Simulation summary

Q: What does RPBE//rev-vdW-DF2 give for the reaction Rh(CH2CHCH2)(CO)2* → Rh(CH2CHCH2)(CO)* + CO* on Si-terminated MnP-type RhSi(011) (axes b < a < c) precovered with 3.8 CH2CHCH2 per nm² (1.58 nm² cell) (remark: the layer has a lower arrangement that the search missed; the layer rearranges into a higher form than its reference, and a lower one may exist; the reactant is unbound in this method, so this means little)?
A: The reaction barrier measured from the adsorbed reactant is 0.24 eV.

Task: estimate the optB88-vdW//rev-vdW-DF2 result for the AlH(CH<sub>3</sub>)<sub>2</sub>* → AlH(CH<sub>3</sub>)* + CH<sub>3</sub>* step on a mixed Al/Ir-terminated IrAl(110) slab carrying 9.8 co-adsorbed F per nm² (supercell area of 1.02 nm²) (remark: the same calculation in rev-vdW-DF2 missed its lab check on clean surfaces' barriers; the surface itself rearranges; the layer rearranges into a higher form than its reference, and a lower one may exist; an adsorbed state may be short-lived; it may split as it lands; the layer has a lower arrangement that the search missed; the saddle has no imaginary mode on a rigid slab; the search may have missed a lower arrangement of the layer; may include a further rebuilding of the surface).
Answer: reaction barrier measured from the adsorbed reactant 0.21 eV

Q: What does optB88-vdW//rev-vdW-DF2 give for Ta(CH<sub>3</sub>)<sub>3</sub>Cl<sub>2</sub>* scission to Ta(CH<sub>3</sub>)<sub>3</sub>Cl* + Cl* on Al-terminated Al<sub>3</sub>Ta (110) precovered by 7.2 Cl nm⁻² (supercell area of 1.4 nm²) (remark: the same calculation in rev-vdW-DF2 missed its lab check on clean surfaces' barriers; the surface itself rearranges; the layer rearranges into a lower form than its reference; the layer has a lower arrangement that the search missed; the barrier may be far too high, as the path may not begin at the reactant's lowest pose; counts from the reactant's rearranged layer; may include a further rebuilding of the surface; only an estimate, as no saddle converged)?
A: The reaction barrier measured from the adsorbed reactant is 1.88 eV.

Task: estimate the optB88-vdW//rev-vdW-DF2 result for the reaction Al(CH3CH(CH2)CH3)* → Al* + CH3CH(CH2)CH3* on Al/Cu-terminated η2-CuAl(001) (axes b < c < a) (remark: the same calculation in rev-vdW-DF2 missed its lab check; the barrier may be too low, as DFT didn't follow the whole path).
Answer: reaction barrier measured from the adsorbed reactant 0.46 eV

Q: What does rev-vdW-DF2 give for the reaction Hf(CH3O)(MeCp)2(CH2)* → Hf(CH3O)(MeCp)2* + CH2* on Si-terminated HfSi(210) (axes b < c < a) (remark: this method missed its lab check)?
A: The reaction barrier measured from the adsorbed reactant is 1.13 eV.

Q: What does optB88-vdW//rev-vdW-DF2 give for the reaction O2* → 2 O* on Si-terminated tetragonal WSi2(112) precovered with 12.9 O per nm² (1.24 nm² cell) (remark: the same calculation in rev-vdW-DF2 missed its lab check on clean surfaces' barriers; the surface itself rearranges; the layer rearranges into a higher form than its reference, and a lower one may exist; it may split as it lands; may include a further rebuilding of the surface)?
A: The reaction barrier measured from the adsorbed reactant is 0.40 eV.

Task: estimate the r²SCAN+rVV10//rev-vdW-DF2 result for the dissociation step *Co(CO)<sub>3</sub>(NO) → *Co(CO)<sub>3</sub> + *NO on the (110) facet of CoSi<sub>2</sub> terminated by both Co and Si (remark: the same calculation in rev-vdW-DF2 missed its lab check; a bond is so stretched that an adsorbate may be little more than its pieces; a ligand is bound by another atom than usual; the saddle has no imaginary mode on a rigid slab; it probably has a faster way to split).
Answer: reaction barrier measured from the adsorbed reactant 0.04 eV

Q: What does RPBE//rev-vdW-DF2 give for the reaction Mo(PhEt)2* → Mo(PhEt)* + PhEt* on Mo(110) precovered with 0.6 PhEt per nm² (1.75 nm² cell, PhEt: ethylbenzene) (remark: the path may rise further; only an estimate, as no saddle converged; the reactant is unbound in this method, so this means little)?
A: The reaction barrier measured from the adsorbed reactant is 1.25 eV.

Q: What does optB88-vdW//rev-vdW-DF2 give for the reaction Ru(chd)(CO)3* → Ru(cyclo[CH2CHCHCHCHCH])(CO)3* + H* on Al-terminated RuAl(100) precovered with 1.2 chd per nm² (1.61 nm² cell, chd: 1,3-cyclohexadiene) (remark: the same calculation in rev-vdW-DF2 missed its lab check on clean surfaces' barriers)?
A: The reaction barrier measured from the adsorbed reactant is 1.19 eV.

Q: What does optB88-vdW//rev-vdW-DF2 give for the reaction Sc(Me-amd)Cp2* → Sc(CH3NC(CH3)NCH2)Cp2* + H* on Al/Sc-terminated Al3Sc(111) precovered with 2.0 (Cp) per nm² (2.03 nm² cell, Me-amd: N,N'-dimethylacetamidinate) (remark: the same calculation in rev-vdW-DF2 missed its lab check on clean surfaces' barriers)?
A: The reaction barrier measured from the adsorbed reactant is 1.14 eV and the transition-state destabilization relative to the clean surface, both energies referenced to the gas (positive = less stable) is -0.07 eV.

Task: estimate the optB88-vdW//rev-vdW-DF2 result for the reaction Al(C2H5)3* → Al(C2H5)2* + C2H5* on Al-terminated γ-TiAl(110) precovered with 6.6 I per nm² (supercell area of 1.37 nm²) (remark: the same calculation in rev-vdW-DF2 missed its lab check on clean surfaces' barriers; the surface itself rearranges; may include a further rebuilding of the surface; only an estimate, as no saddle converged).
Answer: reaction barrier measured from the adsorbed reactant 1.48 eV and apparent activation barrier, referenced to the gas-phase reactant 0.55 eV

Task: estimate the optB88-vdW//rev-vdW-DF2 result for the reaction AlH2(iPr-amd)* → AlH(iPr-amd)* + H* on Al/Cu-terminated θ-CuAl2(101) (iPr-amd: N,N'-diisopropylacetamidinate) (remark: the same calculation in rev-vdW-DF2 missed its lab check).
Answer: reaction barrier measured from the adsorbed reactant 0.19 eV and apparent activation barrier, referenced to the gas-phase reactant -1.20 eV

Q: What does r²SCAN+rVV10//rev-vdW-DF2 give for the reaction Ta(NH3)Cp(CO)2* → TaCp(CO)2* + NH3* on N-terminated ε-TaN(10-11) (remark: the same calculation in rev-vdW-DF2 missed its lab check; a bond is so stretched that an adsorbate may be little more than its pieces; a pose with a barely broken bond is lower; further bonds break past the saddle)?
A: The reaction barrier measured from the adsorbed reactant is 0.57 eV.

Task: estimate the RPBE//rev-vdW-DF2 result for Pt(C<sub>2</sub>H<sub>4</sub>)F<sub>5</sub>* dissociation into PtF<sub>5</sub>* and C<sub>2</sub>H<sub>4</sub>* on Pt(111).
Answer: reaction barrier measured from the adsorbed reactant 1.37 eV

Q: What does RPBE//rev-vdW-DF2 give for the reaction Ti(CH3)2Cp2* → Ti(CH3)2(Cp)* + (Cp)* on N/Ti-terminated TiN(100) (remark: DFT didn't follow the whole path; the reactant is unbound in this method, so this means little)?
A: The reaction barrier measured from the adsorbed reactant is 1.54 eV.

Task: estimate the r²SCAN+rVV10//rev-vdW-DF2 result for the reaction Co(iPr-amd)2* → Co(CH3CH(CH2)NC(CH3)NCH(CH3)CH3)(iPr-amd)* + H* on Co/Si-terminated CoSi(100) precovered with 0.6 iPr-amd per nm² (1.56 nm² cell, iPr-amd: N,N'-diisopropylacetamidinate) (remark: the same calculation in rev-vdW-DF2 missed its lab check on clean surfaces' barriers; the energy of spin polarization is rev-vdW-DF2's; an adsorbed state may be short-lived; the barrier may be far too high, as the path may not begin at the reactant's lowest pose; the slab's lower magnetic state isn't used; may be off by tenths of an eV, from the treatment of spin; may be bound too weakly, as this method favours another spin).
Answer: reaction barrier measured from the adsorbed reactant 1.33 eV

Q: What does optB88-vdW//rev-vdW-DF2 give for the reaction SiH2Cl2* → SiHCl2* + H* on Ni/Si-terminated NiSi(111) precovered with 1.3 iPr-amd per nm² (1.54 nm² cell, iPr-amd: N,N'-diisopropylacetamidinate) (remark: the same calculation in rev-vdW-DF2 missed its lab check on clean surfaces' barriers; the saddle is mainly another motion than the bond's breaking)?
A: The reaction barrier measured from the adsorbed reactant is 0.22 eV, the E<sub>a</sub>,rev (from separately adsorbed products) is 1.24 eV and the apparent activation barrier, referenced to the gas-phase reactant is -0.45 eV.

Q: What does rev-vdW-DF2 give for the reaction Zr(CH3O)(MeCp)(CH3)* → Zr(CH3O)(MeCp)* + CH3* on Al-terminated D023-ZrAl3(110) (remark: this method missed its lab check)?
A: The reaction barrier measured from the adsorbed reactant is 0.30 eV.

Q: What does r²SCAN+rVV10//rev-vdW-DF2 give for the elementary step cyclo[C(CH<sub>3</sub>)(O)CHCCHCH]* → cyclo[C(CH<sub>3</sub>)(O)CHCCCH]* + H* on the Rh(100) surface (remark: the same calculation in rev-vdW-DF2 missed its lab check)?
A: The reaction barrier measured from the adsorbed reactant is 0.59 eV.

Task: estimate the optB88-vdW//rev-vdW-DF2 result for decomposition of surface-bound Ru(cyclo-CCHCHCHCH)(C<sub>2</sub>H<sub>5</sub>)(CO)<sub>2</sub> to adsorbed Ru(C<sub>2</sub>H<sub>5</sub>)(CO)<sub>2</sub> and adsorbed cyclo-CCHCHCHCH on ruthenium (10-11) (remark: the same calculation in rev-vdW-DF2 missed its lab check; a ligand is bound by another atom than usual; an adsorbate's ring lies on the surface, and has nearly left its metal).
Answer: reaction barrier measured from the adsorbed reactant 0.83 eV

Q: What does RPBE//rev-vdW-DF2 give for Al(CH<sub>2</sub>CHCH<sub>2</sub>)(CH<sub>3</sub>)<sub>2</sub>* → Al(CH<sub>2</sub>CHCH<sub>2</sub>)(CH<sub>3</sub>)* + CH<sub>3</sub>* on Al-terminated NiAl(100)?
A: The reaction barrier measured from the adsorbed reactant is 0.41 eV and the apparent activation barrier, referenced to the gas-phase reactant is -0.98 eV.

Task: estimate the optB88-vdW//rev-vdW-DF2 result for the reaction Ir(EtCp)(chd)* → Ir(chd)* + (EtCp)* on Ir(211) precovered with 1.6 (EtCp) per nm² (1.82 nm² cell, chd: 1,3-cyclohexadiene) (remark: the same calculation in rev-vdW-DF2 missed its lab check on clean surfaces' barriers; an adsorbate's ring lies on the surface, and has nearly left its metal; the barrier may be far too high, as the path may not begin at the reactant's lowest pose).
Answer: reaction barrier measured from the adsorbed reactant 0.90 eV

Task: estimate the optB88-vdW//rev-vdW-DF2 result for the elementary step HCl* → Cl* + H* on the Si-terminated IrSi(011) surface in the b < a < c axis setting, bearing 10.2 pre-adsorbed P per nm² (supercell area of 1.57 nm²) (remark: the same calculation in rev-vdW-DF2 missed its lab check on clean surfaces' barriers; the surface itself rearranges).
Answer: reaction barrier measured from the adsorbed reactant 0.49 eV, apparent activation barrier, referenced to the gas-phase reactant 0.20 eV and transition-state destabilization relative to the clean surface, both energies referenced to the gas (positive = less stable) 0.46 eV

Task: estimate the RPBE//rev-vdW-DF2 result for CCHCHCHC* → CHCHC* + CHC* on the Sc/Si-terminated ScSi(010) surface (lattice parameters c < a < b) (remark: a much lower path may exist).
Answer: reaction barrier measured from the adsorbed reactant 1.71 eV

Task: estimate the r²SCAN+rVV10//rev-vdW-DF2 result for the Mo(C<sub>6</sub>H<sub>6</sub>)<sub>2</sub>* → Mo(C<sub>6</sub>H<sub>6</sub>)* + C<sub>6</sub>H<sub>6</sub>* step on Si-terminated tetragonal-phase MoSi<sub>2</sub>(112) at a pre-coverage of 15.7 Si nm⁻² (supercell area of 1.65 nm²) (remark: the same calculation in rev-vdW-DF2 missed its lab check on clean surfaces' barriers; the search may have missed a lower arrangement of the layer; the layer is metastable; the path may rise further; only an estimate, as no saddle converged).
Answer: reaction barrier measured from the adsorbed reactant 0.35 eV and apparent activation barrier, referenced to the gas-phase reactant -0.83 eV

Q: What does rev-vdW-DF2 give for the reaction TiCl4* → TiCl3* + Cl* on Al-terminated Al3Ti(110) precovered with 17.9 Ti per nm² (1.4 nm² cell) (remark: this method missed its lab check on clean surfaces' barriers; the surface itself rearranges; the program warned about an electronic state; it may split as it lands)?
A: The reaction barrier measured from the adsorbed reactant is 0.02 eV.

Q: What does RPBE//rev-vdW-DF2 give for the reaction CO2* → CO* + O* on Ru/Si-terminated CsCl-type RuSi(110) precovered with 6.2 CO per nm² (supercell area of 0.97 nm²) (remark: the reactant is unbound in this method, so this means little)?
A: The reaction barrier measured from the adsorbed reactant is 0.97 eV.

Q: What does r²SCAN+rVV10//rev-vdW-DF2 give for the reaction Hf(NH2)Cp2Cl2* → Hf(NH2)Cp2Cl* + Cl* on Hf/N-terminated HfN(100) (remark: the same calculation in rev-vdW-DF2 missed its lab check; an adsorbate's ring lies on the surface, and has nearly left its metal)?
A: The reaction barrier measured from the adsorbed reactant is 0.53 eV.

Q: What does optB88-vdW//rev-vdW-DF2 give for the surface reaction CH<sub>2</sub>CCH<sub>2</sub>O_ads → CH<sub>2</sub>CCH<sub>2</sub>_ads + O_ads on single-crystal Co(0001) (remark: the same calculation in rev-vdW-DF2 missed its lab check)?
A: The reaction barrier measured from the adsorbed reactant is 0.44 eV.

Task: estimate the r²SCAN+rVV10//rev-vdW-DF2 result for the dissociation of adsorbed Si<sub>3</sub>H<sub>8</sub> into adsorbed SiH<sub>3</sub>SiH<sub>2</sub> and SiH<sub>3</sub> on Si-terminated Mo<sub>3</sub>Si(110) with 8.9 preadsorbed Cl atoms per nm² (supercell area of 1.35 nm²) (remark: the same calculation in rev-vdW-DF2 missed its lab check on clean surfaces' barriers; the layer rearranges into a higher form than its reference, and a lower one may exist; DFT didn't follow the whole path).
Answer: reaction barrier measured from the adsorbed reactant 2.42 eV, E<sub>a</sub>,rev (from separately adsorbed products) 0.90 eV and apparent activation barrier, referenced to the gas-phase reactant 1.97 eV

Q: What does RPBE//rev-vdW-DF2 give for splitting of chemisorbed CH<sub>3</sub>C(CH<sub>3</sub>)N into adsorbed CH<sub>3</sub>CCH<sub>3</sub> and a nitrogen adatom on Al-terminated Ni<sub>2</sub>Al<sub>3</sub>(10-11)?
A: The reaction barrier measured from the adsorbed reactant is 0.75 eV.